Simulation summary

MACE-MPA-0+D3(BJ) (machine-learned potential) run on monoclinic IrPS3Se [C2/m] finished: enthalpy of formation = -0.32 eV/atom
r2SCAN run on monoclinic ordered B2CSe0.75S0.25 [C2] finished: enthalpy of formation = -0.04 eV/atom
LDA run on cubic ZrMnCu4 [F-43m] finished: enthalpy of formation = 0.01 eV/atom
r2SCAN+rVV10 run on monoclinic ordered MoSe0.5Te1.5 [C2/m] finished: enthalpy of formation = -0.40 eV/atom
LDA run on tetragonal Sc4AgZn [P4/mmm] (remark: doubtful: it includes the strain energy of another functional's geometry) finished: enthalpy of formation = -0.19 eV/atom
HSE06 run on orthorhombic Ca8Mg2In [Imm2] (remark: doubtful: it includes the strain energy of another functional's geometry) finished: enthalpy of formation = -0.11 eV/atom
PET-OMat-S (machine-learned potential) run on TaPd5Al4 [P4/mmm] finished: enthalpy of formation = -0.74 eV/atom
WC run on Ga2AlAsSe3 [Cm] (remark: doubtful: it includes the strain energy of another functional's geometry) finished: enthalpy of formation = -0.55 eV/atom
HSE06 run on hexagonal SrTa4O11 [P6322] (remark: doubtful: it includes the strain energy of another functional's geometry) finished: enthalpy of formation = -3.06 eV/atom
HSE06 run on orthorhombic calcium zirconate [Cmcm] finished: enthalpy of formation = -3.36 eV/atom; vs measured: CaZrO3 (Pnma): formation enthalpy = -1765.2 kJ/mol (298 K)
r2SCAN+D3(BJ) run on monoclinic PbMn2Br6 [C2/m], two-dimensional (2D) nanosheet, 1 layer thick finished: enthalpy of formation = -1.31 eV/atom
r2SCAN run on Ba4Mg4Pb3Ge [I4mm] finished: enthalpy of formation = -0.64 eV/atom
MACE-MPA-0 (machine-learned potential) run on rhombohedral Ta8CoNi3Al12 [R-3m] finished: enthalpy of formation = -0.44 eV/atom
HSE06 run on monoclinic ordered Sr0.2Ca0.8O [C2/m] finished: enthalpy of formation = -2.93 eV/atom
r2SCAN+D3(BJ)-ATM run on tetragonal Ti8In [I4/mmm] (remark: doubtful: it includes the strain energy of another functional's geometry) finished: enthalpy of formation = -0.07 eV/atom
r2SCAN run on orthorhombic ordered Mg0.5Zn0.5S [Pnma] finished: enthalpy of formation = -1.25 eV/atom
TM run on orthorhombic TaAg5Pt3 [Imm2] finished: enthalpy of formation = -0.07 eV/atom
rev-vdW-DF2 run on orthorhombic SrThBr6 [Pmma] (remark: doubtful: it includes the strain energy of another functional's geometry) finished: enthalpy of formation = -2.16 eV/atom
PBEsol run on rhombohedral ordered Cd0.375Zn0.625Se0.5Te0.5 [R3m] finished: enthalpy of formation = -0.46 eV/atom
PBEsol run on rhombohedral AuBi2Te [R-3m] (remark: doubtful: it relaxed to a cell whose proportions differ from the given one's by over 8%) finished: enthalpy of formation = -0.08 eV/atom
HSE06 run on KAg3ZrSe2S2 [Cmm2] finished: enthalpy of formation = -0.92 eV/atom
r2SCAN run on tetragonal TaRh2 [I41/amd] finished: enthalpy of formation = -0.63 eV/atom
r2SCAN run on WSSe [Pmma], sheet, 1 layer (remark: doubtful: it includes the strain energy of another functional's geometry) finished: enthalpy of formation = -0.74 eV/atom
optB88-vdW run on orthorhombic GaLuO3 [Cmcm] (remark: doubtful: it includes the strain energy of another functional's geometry) finished: enthalpy of formation = -3.00 eV/atom
WC run on pyrite-type platinum dioxide (remark: doubtful: it includes the strain energy of another functional's geometry) finished: enthalpy of formation = -0.59 eV/atom; vs measured: PtO2 (phase not stated): formation enthalpy = -134 kJ/mol (298 K)
r2SCAN run on monoclinic Sn3Te2S2 [C2/m] (remark: doubtful: it includes the strain energy of another functional's geometry) finished: enthalpy of formation = -0.31 eV/atom
optB88-vdW run on cubic TaSn [P213] finished: enthalpy of formation = 0.28 eV/atom
WC run on AuCu4Mg4 [I4/mmm] (remark: doubtful: it includes the strain energy of another functional's geometry) finished: enthalpy of formation = -0.10 eV/atom
PBEsol run on monoclinic Ti2V2Si2C [Cm] finished: enthalpy of formation = -0.52 eV/atom
AM05 run on Ni5Cu6 [C2/m] (remark: doubtful: it includes the strain energy of another functional's geometry) finished: enthalpy of formation = 0.02 eV/atom
PET-OMat-S (machine-learned potential) run on orthorhombic TaV4Si [Cmmm] finished: enthalpy of formation = -0.17 eV/atom
LAK run on orthorhombic Hf2Zr3Al [Amm2] (remark: doubtful: it includes the strain energy of another functional's geometry) finished: enthalpy of formation = -0.10 eV/atom